DFT results

Compound & Space group & Functional & Remark & Result \\
\hline
CuFeO(PO4) & Pnma, no. 62 & HSE06 & - & maximum absolute site-projected moment within Fe spheres 4.00 μB; maximum absolute site-projected moment within Cu spheres 0.76 μB; maximum absolute site-projected moment within O spheres 0.23 μB \\
K4CeY3Se8 & R-3m, no. 166 & r2SCAN+rVV10 & - & effective mass of electrons in the (001) plane 0.69 m₀; me* along c 0.89 m₀ \\
B11 ZrAg & P4/nmm, no. 129 & r2SCAN & - & density of states at the Fermi level 0.55 per eV per atom \\
Cu2NiSiS4 & Fmm2, no. 42 & r2SCAN & - & electric field gradient (EFG) Vzz at copper nuclei -1.59 ×10²¹ V/m²; copper electric field gradient (EFG) asymmetry parameter 0.23; absolute value of eQV_zz/h at the copper nucleus 8.47 MHz; Cu NQR frequency ν_NQR (highest line) 4.27 MHz; electric field gradient (EFG) Vzz at nickel nuclei -6.45 ×10²¹ V/m²; nickel electric field gradient (EFG) asymmetry parameter 0.96 \\
InGeO3 & C2/c, no. 15 & r2SCAN & - & bulk modulus B 98 GPa \\
LuBr3 & C2/m & HSE06 & - & calculated direct gap Eg^dir 5.08 eV; calculated fundamental gap including spin–orbit effects 4.89 eV; calculated spin-orbit-corrected direct band-gap energy 5.03 eV \\
RbLaCdSe3 & Cmcm, no. 63 & r2SCAN+rVV10 & - & electron DOS effective mass 0.29 m₀; conduction band effective density of states Nc at 300 K 3.9e+18 per cm³; energy of the next conduction band above the lowest one 0.54 eV; hole effective mass mp* 2.0 m₀; DOS effective mass m*_DOS (holes) 3.6 m₀; effective density of states for holes at T = 300 K 1.7e+20 per cm³ \\
CrTiF6 & P-1, no. 2 & r2SCAN+U & - & magnetic moment per atom 0.00 μB per atom \\
Ca2Rh5AlSi2 & P4/mbm & r2SCAN & - & volume-normalized absorption cross section of a small nanosphere in water (400–700 nm) 20 μm²/μm³; volume-normalized absorption cross section of a small nanosphere in water (700–1350 nm) 6.1 μm²/μm³ \\
SrSbTeO6 & P-31c & r2SCAN & - & mean Bader basin volume V_Bader of Sr 18.1 Å^3; mean Bader basin volume V_Bader of Sb 9.2 Å^3; mean Bader basin volume V_Bader of Te 11.6 Å^3; mean Bader basin volume V_Bader of O 16.1 Å^3 \\
Gd3Pt2In3 & P-62m, no. 189 & r2SCAN & - & n(Gd 5d) per atom summed over filled states 2.1; normalized first moment of the occupied Gd 5d projected density of states about EF -2.65 eV; n(Gd 4f) per atom summed over filled states 7.1; normalized first moment of the occupied Gd 4f projected density of states about EF -5.31 eV; n(Pt 5d) per atom summed over filled states 9.0; normalized first moment of the occupied Pt 5d projected density of states about EF -3.44 eV \\
PmSeCl & P21/m & r2SCAN+rVV10 & 4f levels left out & calculated Eg 2.46 eV \\
Sr2CuAg2 & C2/m, no. 12 & r2SCAN & - & imaginary part of the interband dielectric function at 0.5 eV 67; imaginary part of the interband dielectric function at 0.75 eV 40; imaginary part of the interband dielectric function at 1 eV 26; imaginary part of the interband dielectric function at 1.25 eV 20; imaginary part of the interband dielectric function at 1.5 eV 15; imaginary part of the interband dielectric function at 2 eV 9.6 \\
ZrTiNi2Cu2Al2 & P-4m2 & r2SCAN & - & n(Cu 3d) per atom summed over filled states 9.7; normalized first moment of the occupied Cu 3d projected density of states about EF -3.64 eV; n(Al 3p) per atom summed over filled states 2.7; normalized first moment of the occupied Al 3p projected density of states about EF -3.22 eV \\
Ba2BiAs & Cmcm, no. 63 & r2SCAN+rVV10 & - & intensity reflection coefficient at 450 nm 40 %; intensity reflection coefficient at 550 nm 35 %; intensity reflection coefficient at 633 nm 34 %; intensity reflection coefficient at 650 nm 33 % \\
NiZn2 & P4/mmm, no. 123 & r2SCAN & - & mean Bader basin volume V_Bader of Ni 13.2 Å^3; mean Bader basin volume V_Bader of Zn 15.2 Å^3 \\